compound  space group  theory  resistivity at 300 K (a) [μΩ cm]  resistivity at 300 K (b) [μΩ cm]  resistivity at 300 K (c) [μΩ cm]
Pr<sub>3</sub>Ni<sub>4</sub>Ge<sub>4</sub>  #71  r2SCAN  38  52  89